At the DFT (r2SCAN) level, a neutral Rh-on-Nb antisite in Nb6WRh (Pm-3) (32-atom cell, from the pure elements) shows a defect formation energy of -0.49 eV.
According to DFT (PBEsol), a neutral C-on-N antisite (C_N) in VTi3C3N (R3m) (32-site supercell, all Δμ = 0 relative to the elemental phases) has a defect formation energy of 1.95 eV.
At the N12 level, the neutral H interstitial (H_i) in TaRhCu4 (F-43m) (24-site supercell, all Δμ = 0 relative to the elemental phases) (remark: doubtful: it includes the strain energy of another functional's geometry) shows a defect formation energy of 0.35 eV.
According to PBEsol+D3(BJ), a neutral I-on-Te antisite (I_Te) in K2TeBr4I2 (C2/m) (36-site supercell, all Δμ = 0 relative to the elemental phases) (remark: doubtful: it includes the strain energy of another functional's geometry) has a defect formation energy of 1.60 eV.
At the DFT (PBEsol) level, a neutral La vacancy (next to 4 Bi and 8 La) in La6SnBi (P4/mmm) (32-atom cell, from the pure elements) shows a defect formation energy of 1.17 eV.
According to r2SCAN+SOC, a neutral missing Nb atom (Va_Nb) (site 1 of 3) in NbVC (P3m1) (36-site supercell, all Δμ = 0 relative to the elemental phases) has a defect formation energy of 4.53 eV.
At the MACE-MPA-0 (machine-learned potential) level, neutral interstitial Zn (Zn_i) in Cd4Zn4Se7Te (Pmm2) (32-site supercell, all Δμ = 0 relative to the elemental phases) shows a defect formation energy of 1.85 eV.
At the r2SCAN+rVV10 level, neutral interstitial O (O_i) in BaSrGeO4 (P2_1/m) (28-site supercell, all Δμ = 0 relative to the elemental phases) shows a defect formation energy of 0.71 eV.
At the WC level, a neutral Mg interstitial in Mg5Cd3S8 (P-4) (32-atom cell, from the pure elements) (remark: doubtful: it includes the strain energy of another functional's geometry) shows a defect formation energy of 1.99 eV.
According to AM05, a neutral missing Zr atom (v_Zr) in L21 ZrFe2Si (32-site supercell, all Δμ = 0 relative to the elemental phases) (remark: doubtful: it includes the strain energy of another functional's geometry) has a defect formation energy of 5.47 eV.
At the r2SCAN+D3(BJ)-ATM level, a neutral missing Zn atom (v_Zn) (site 2 of 2) in MgSn3Zn2O6 (Cm) (24-site supercell, all Δμ = 0 relative to the elemental phases) shows a defect formation energy of 4.50 eV.
According to DFT (PBEsol), a neutral Si vacancy (site 4 of 7) in Sn2Ge3Si7 (Pm) (24-atom cell, from the pure elements) has a defect formation energy of 2.02 eV.
According to rev-vdW-DF2, a neutral S-on-Pt antisite (S_Pt) in SnPtS4 (P3m1) (24-site supercell, all Δμ = 0 relative to the elemental phases) has a defect formation energy of 2.36 eV.
According to DFT (LDA), neutral interstitial vanadium in VW2TaS8 (P3m1) (36-site supercell, all Δμ = 0 relative to the elemental phases) (remark: doubtful: it includes the strain energy of another functional's geometry) has a defect formation energy of 2.15 eV.
According to r2SCAN+D3(BJ)-ATM+SOC, a neutral missing Zn atom (v_Zn) (next to 4 Te) in MgZn3SeTe3 (Cm) (32-site supercell, all Δμ = 0 relative to the elemental phases) (remark: doubtful: it includes the strain energy of another functional's geometry) has a defect formation energy of 2.58 eV.
According to hybrid DFT (HSE06), a neutral Cu-on-Au antisite (Cu_Au) (12-fold site) in Au8CuSn2 (Immm) (33-site supercell, all Δμ = 0 relative to the elemental phases) (remark: doubtful: it includes the strain energy of another functional's geometry) has a defect formation energy of -0.32 eV.
At the DFT (LDA) level, a neutral missing P atom (v_P) (site 2 of 2) in MgP2 (Pna2_1) (supercell size: 48 atoms, chemical potential limit: Mg-rich) (remark: doubtful: it includes the strain energy of another functional's geometry) shows a defect formation energy of 1.90 eV.
At the DFT (PBEsol) level, a neutral C interstitial in Au9Ag2Sn (P4/mmm) (24-atom cell, from the pure elements) (remark: doubtful) shows a defect formation energy of 3.94 eV.
At the hybrid DFT (HSE06) level, a neutral Pd vacancy in Ca2Pd3Ag (R-3m) (24-atom cell, from the pure elements) (remark: doubtful: it includes the strain energy of another functional's geometry) shows a defect formation energy of 1.96 eV.
At the DFT (PBEsol) level, a neutral missing Cd atom (v_Cd) (site 6 of 6) in Cd6SSe2Te3 (Cm) (36-site supercell, all Δμ = 0 relative to the elemental phases) shows a defect formation energy of 2.65 eV.
According to MACE-MPA-0 (machine-learned potential), a neutral Pt vacancy (site 1 of 4) in TaPt9Cu2 (P4/mmm) (24-atom cell, from the pure elements) has a defect formation energy of 1.59 eV.
According to DFT (r2SCAN), the neutral Ar interstitial (Ar_i) in Sr2ZnAsBi (P2_1/m) (30-site supercell, all Δμ = 0 relative to the elemental phases) has a defect formation energy of 1.85 eV.
According to DFT (PBEsol), a neutral missing Cd atom (v_Cd) in CsLaCdTe3 (Cmcm) (36-site supercell, all Δμ = 0 relative to the elemental phases) has a defect formation energy of 2.13 eV.
At the DFT (PBEsol) level, a neutral Ba vacancy in BaSn2Ge2 (I4/mmm) (25-atom cell, from the pure elements) shows a defect formation energy of 2.78 eV.
At the DFT (PBEsol) level, neutral interstitial Pd (Pd_i) in KGdPdO3 (C2/m) (36-site supercell, all Δμ = 0 relative to the elemental phases) shows a defect formation energy of 2.60 eV.
According to DFT (r2SCAN), neutral interstitial Sr (Sr_i) in SrIr2Zn (R-3m) (32-site supercell, all Δμ = 0 relative to the elemental phases) has a defect formation energy of 0.80 eV.
According to N12, a neutral Hf-on-Co antisite (Hf_Co) in HfCoIn5 (P4/mmm) (28-site supercell, all Δμ = 0 relative to the elemental phases) (remark: doubtful: it includes the strain energy of another functional's geometry) has a defect formation energy of 1.75 eV.
At the DFT (LDA) level, a neutral Ga-on-Al antisite (Ga_Al) (site 3 of 3) in InGa3Al4As8 (C2) (32-site supercell, all Δμ = 0 relative to the elemental phases) (remark: doubtful: it includes the strain energy of another functional's geometry) shows a defect formation energy of 0.35 eV.
According to vdW-DF2, neutral interstitial As (As_i) in InGa3Al2As6 (P1) (24-site supercell, all Δμ = 0 relative to the elemental phases) (remark: doubtful: it includes the strain energy of another functional's geometry) has a defect formation energy of 4.38 eV.
According to DFT (PBEsol), the neutral N interstitial (N_i) in BaPtAuAs2 (P4/nmm) (30-site supercell, all Δμ = 0 relative to the elemental phases) has a defect formation energy of 2.11 eV.
At the DFT (PBEsol) level, a neutral Au vacancy (site 3 of 3) in Ba3Au4 (R-3) (28-atom cell, Au-rich) shows a defect formation energy of 0.93 eV.
According to r2SCAN+D3(BJ), a neutral missing Ba atom (v_Ba) in Ba2Bi2Se5 (P-3m1) (36-site supercell, all Δμ = 0 relative to the elemental phases) has a defect formation energy of 6.37 eV.